First-principles data

## Mg₂Al₂Si₆C₇O₃(0001) surface (P3̄m1)
r²SCAN+rVV10 results
surface energy: 3.1 J/m2

## Re2BC (P-6m2)
r2SCAN meta-GGA results
formation energy: -0.1 eV/atom

## Rh₂HfIn (I4/mmm)
r2SCAN meta-GGA results
computed band gap: 0.0 eV

## Dy₃CdO₂(BH₄)₂Br₄F (P3)
r²SCAN+rVV10 results
density: 5.46 g/cm³

## K₂PdSnS₄ (I4/mcm), start: r²SCAN
GW (G₀W₀@r²SCAN) results
computed band gap: 2.8 eV

## Ti10O13 (C2/m)
r2SCAN meta-GGA results
net magnetic moment: 0.0 μB/atom

## UNi₂P₂ (I4/mmm), compare: structure
DFT (PBEsol) results
band gap in PBEsol: 0.00 eV

## Fe₃As₂ (C2/m)
r2SCAN meta-GGA results
bulk modulus: 107 GPa

## Mg2Zr2N (P-3m1)
r2SCAN meta-GGA results
mean surface energy of the equilibrium shape: 1.16 J/m²
share of the equilibrium shape on its main form of face: 37 %
flatness of the equilibrium shape: 1.61
elongation of the equilibrium shape: 1
sphericity of the equilibrium shape: 0.88
formation energy of a 5 nm particle: -0.615 eV per atom

## FeCoSi (Pnma), (100) surface
r2SCAN meta-GGA results
work function: 4.4 eV

## Cs5Ac5Ta6Nb4O35 (P4)
HSE06 hybrid DFT results
computed band gap with spin-orbit coupling: 3.23 eV

## Cu₂AlO₄ (Fd3̄m)
r2SCAN meta-GGA results
net magnetic moment: 0.4 μB/atom